Simulation summary

[HSE12s+SOC] (10-10) trigonal Rb2LiRhBr6 surface (P-3m1, trigonal), thickness t = 12.6 Å: electron affinity = 3.24 eV
[PET-OMat-S (machine-learned potential)] Sc6PtCu5 (Cmmm), (010) surface, 20.5 Å film: surface energy per unit area = 1.16 J m-2
[r2SCAN+rVV10] Ti4NiCu (P4/mmm): electronic density of states near the Fermi level (within about 0.4 eV) = 0.713 states/eV per atom
[HISS] (11-20) trigonal CaMg5As4 surface (P-3m1, trigonal), thickness t = 6.4 Å (remark: doubtful: it includes the strain energy of another functional's geometry): surface energy per unit area = 0.91 J m-2
[HSE06] trigonal Cd4Zn2S3Te3 (P3m1, trigonal), Ga replacing Cd (site 2 of 4), on 1 of 12 sublattice sites (remark: doubtful): total spin magnetic moment of the cell = 0.500 Bohr magnetons, maximum spin magnetic moment on a single atom = 0.157 Bohr magnetons
[HISS] (11-20) rhombohedral Hg3ZnSe2Te2 surface (R3m, rhombohedral), thickness t = 11.0 Å: calculated band-gap energy = 1.44 eV
[PBEsol] (0 0 1) orthorhombic NaCuZrTe3 surface (Pnma, orthorhombic), thickness t = 5.4 Å: ionization potential = 4.39 eV
[PBEsol] HfGe, film, in (001) orientation,, thickness t ≈ 10 Å: work function Φ = 3.67 eV
[HSE06] (1 0 0) tetragonal ordered YAs0.2Sb0.8 surface (I4/mmm, tetragonal), thickness t = 6.4 Å (remark: doubtful: it includes the strain energy of another functional's geometry): surface energy per unit area = 1.24 J m-2
[PBEsol] La2ScRh4Si3 (C222), Cu substituting for Rh (site 2 of 3), 1 in 12: electronic density of states near the Fermi level (within about 0.4 eV) = 0.629 states/eV per atom
[MGGAC] Fe2CoPd3Ni2 (R3m): electronic density of states near the Fermi level (within about 0.4 eV) = 0.899 states/eV per atom, spin polarization ratio near the Fermi energy = -64.47 %, maximum spin magnetic moment on a single atom = 3.110 Bohr magnetons
[LDA] Mg3Y3IrCuZn (P3), neutral C interstitial, 27-atom cell, from the pure elements (remark: doubtful: it includes the strain energy of another functional's geometry): defect formation energy = 0.61 eV
[HSE06] tetragonal ScAsSe (I4/mmm, tetragonal), neutral interstitial C, 30-atom simulation cell, with respect to the elemental phases (remark: doubtful: it includes the strain energy of another functional's geometry): defect formation energy = 4.04 eV
[r2SCAN] orthorhombic Zr3GaO (Cmcm, orthorhombic): volume per atom = 17.0 A^3/atom
[r2SCAN+rVV10] (1 0 0) orthorhombic Rb2PdSSe surface (Imm2, orthorhombic), thickness t = 3.7 Å: surface energy per unit area = 0.67 J m-2
[HSE06] CrAl2, film, in (001) orientation,, thickness t ≈ 12 Å (remark: doubtful): work function Φ = 4.59 eV
[HSE06] (10-10) hexagonal Nb2FeGa3 surface (P6_3/mmc, hexagonal), thickness t = 4.4 Å (remark: doubtful: it includes the strain energy of another functional's geometry): surface energy per unit area = 1.76 J m-2
[HSE06] (1 1 0) cubic MgIrRhAl surface (F-43m, cubic), thickness t = 8.5 Å: work function Φ = 4.42 eV
[r2SCAN] Li2HgBr4 (I-42m), neutral Li-on-Hg antisite, 35-atom cell, from the pure elements: defect formation energy = -0.68 eV
[r2SCAN] (1 1 0) tetragonal Fe4Pt surface (I4/m, tetragonal), thickness t = 13.8 Å: average nearest-neighbor distance = 2.481 angstrom, film thickness (nucleus to nucleus) = 13.03 angstrom, minimum nearest-neighbour distance = 2.402 angstrom
[SevenNet-l3i5 (machine-learned potential)] ScAl3Te6 (R3): volume per atom = 28.0 A^3/atom
[r2SCAN+D3(BJ)] trigonal ordered GaSe0.5S0.5 (P-3m1, trigonal), 2D sheet, 3 monolayers: cleavage energy E_cl = 0.27 J m-2
[r2SCAN] orthorhombic RuCo5Al6 (Cmmm, orthorhombic), Ni replacing Co (site 3 of 3), Ni doping level: 10%: electronic density of states near the Fermi level (within about 0.4 eV) = 0.337 states/eV per atom
[SevenNet-l3i5 (machine-learned potential)] (0 1 0) monoclinic CaMn2Bi2 surface (P2_1/m, monoclinic), thickness t = 6.1 Å (remark: not the ground state): surface energy per unit area = 0.58 J m-2